First-principles data

r²SCAN run on Ge on Ga's site with added H near the interface of Al2O3 on cation-terminated In0.5Ga0.5As(001), interface 1 (cation-terminated upper (001) face of In0.5Ga0.5As under Al2O3), 3.6 Å into In0.5Ga0.5As (remark: one site in one model; one charge is only metastable; the passivant doesn't stay bonded at the defect; includes a wider rearrangement of the stack; the same calculation in HSE06 missed its lab check) finished: Fermi level position above the In0.5Ga0.5As VBM where the stable charge state changes between +2 and +1 = 0.67 eV, Fermi level position above the In0.5Ga0.5As VBM where the stable charge state changes between +2 and 0 = 0.33 eV